Simulation summary

Formula, System, Theory, Remark, Result
Si-H bond oxidation by H2O2 in water (SiGe cluster model Si(GeH3)2(OH)-H), "3 extra explicit H2O, [etchant] = 1 M, multistep oxidation pathway", ωB97M-V/C-PCM//B3LYP-D4, this method missed its lab check; the change with temperature is unreliable, common logarithm of the transition-state theory (TST) rate per bond per second in 1 molar etchant at 80 °C -5.9
non-crystalline In–Ga–Zn oxide with [In]:[Ga]:[Zn] = 2:2:1, "Ga atom (bonded to 5 O; to 4 O without the defect; 3.60 Å from the defect) at interstitial H (charge +1; as a hydroxyl; nearest metals Ga at 2.4 Å, In at 2.6 Å, In at 2.7 Å, In at 3.0 Å and Ga at 3.3 Å)", LAK on r2SCAN geometries, "such values missed their lab check; a learned potential made the glass; includes a lasting rearrangement of the glass; the sign means little, as η is near 1", C_Q(⁷¹Ga) -23.2 MHz
non-crystalline Al2O3 carrying 7.2 OH per nm² of surface, "In atom (in C2H6In; bonded to 2 C, and to 2 O of the surface) of reacted InMe3 (split into C2H6In (on O) and CH3 (on Al)), surface coverage 0.90 nm⁻²", HSE06 ΔSCF on r2SCAN+rVV10 geometries, "its lab check passed, but had no case like this; one small patch, and a learned potential made the glass; the surface is metastable, as it has a lower form; its calibration, in a metal, may not carry over; other products may be lower", "In 3d5/2 binding energy (referenced to the vacuum level of the adsorbate-free surface, calibrated to one measured line) 449.80 eV"
the reaction cyclo[C(CHC)CHCHCHCHCH]* → cyclo[C(CC)CHCHCHCHCH]* + H* on Ru(10-15), -, RPBE//rev-vdW-DF2, not checked against measurements, "reaction energy E_rxn, non-interacting separate adsorbates 0.17 eV"
aqueous half-reaction [WO2(OH)2(H2O)2] + e⁻ ⇌ [WO(OH)4(H2O)]⁻, -, PBE0-D3(BJ)/SMD//B3LYP-D4 with no outer waters and a literature proton hydration energy, the same calculation in ωB97M-V/SMD missed its lab check; the method's mean absolute error on like measurements is 0.38 V, standard electrode potential vs SHE -0.86 V
amorphous InGaZnO4, "Zn atom (neighbours O at 1.90, 1.96, 2.02 and 2.14 Å; nearest metal In at 2.82 Å; 1.96 Å from the defect) at an O vacancy (charge +2; the missing O was bonded to 1 In and 3 Zn; nearest metals Zn at 2.0 Å, In at 2.2 Å, Zn at 2.4 Å, Zn at 2.7 Å and Zn at 3.3 Å)", LAK ΔSCF on r2SCAN geometries, "not checked against measurements; a learned potential made the glass; includes a lasting rearrangement of the glass; without the cell's charged background, about 0.2 eV higher per unit of positive charge", Zn 2p binding energy relative to the average for zinc in the defect-free film 0.33 eV
the Cu vacancy on fcc Cu(311), ideal cut, RPBE, not checked against measurements, ΔEf (bulk reference) 0.23 eV
oxygen vacancy near the a-HfO2/a-SiO2 interface, "2.0 Å into the amorphous HfO2 from interface 1, total charge +1, reaction: H in the O vacancy → the vacancy + H on a nearby anion", r²SCAN, one path at one site in one model; the products have a lower arrangement; not checked against measurements, "activation energy for the reverse reaction, Ea,r 0.30 eV; reaction energy (negative = exothermic) 2.59 eV"
single gas-phase pair of neutral B and Mo atoms, "lowest electronic state found, relative to the separated-atom limit", scalar-relativistic Hartree-Fock, not checked against measurements, interatomic potential at 0.9 Å 60.02 eV; interatomic potential at 1 Å 36.38 eV; interatomic potential at 1.1 Å 22.15 eV; interatomic potential at 1.2 Å 13.73 eV; interatomic potential at 1.3 Å 8.645 eV; interatomic potential at 1.4 Å 5.480 eV
dipolar dissociation (DD) channel e⁻ + WFCl2 → F⁻ + [WCl2]⁺ + e⁻ (gas phase), -, CCSD(T)//ωB97X-D3(BJ), not checked against measurements, thermochemical threshold Eth(0 K) 10.32 eV
gaseous Rh(iPr-amd)(CO)⁺, "cation of: carbonyl(N,N'-diisopropylacetamidinato)rhodium", ωB97M-V//ωB97X-D3(BJ), -, spin multiplicity of the ground state 2
gas-phase dissociative electron attachment e⁻ + ZrCp2Me2 → ZrCp2Me⁻ + CH3, -, r2SCAN-D4//ωB97X-D3(BJ), not checked against measurements; a ground state's spin is unsure, thermochemical threshold Eth(0 K) 2.23 eV